* cubic iridium in #225, pair of oxygen atoms substituting for iridium in off-center positions, 108-site supercell, 2.29 Å apart, on lattice sites 2.72 Å apart, sharing no host neighbours, one O beside 2 Ir, one O beside 3 Ir: r²SCAN smallest of the 2 distinct O off-site displacements 1.18 Å, distance of oxygen from its nominal lattice position (greatest of 2 distinct values) 1.34 Å